Calculated properties

DFT (r2SCAN) run on TiMo3W2PtAl (Pm) finished: polycrystalline shear wave velocity = 2.934 km/s, Debye temperature derived from elastic moduli = 392.2 K
PET-OMat-S (machine-learned potential) run on ZrTiMo2Ge2 (Pmn21) finished: polycrystalline shear wave velocity = 3.414 km/s, Debye temperature derived from elastic moduli = 441.3 K
PET-OMat-S (machine-learned potential) run on PbSnZn2KRb3 (#6) finished: polycrystalline shear wave velocity = 1.337 km/s, Debye temperature derived from elastic moduli = 128.4 K
PET-OMAD-S (machine-learned potential) run on Nb2WSi3Ge3 (C2) finished: polycrystalline shear wave velocity = 3.722 km/s, Debye temperature derived from elastic moduli = 499.9 K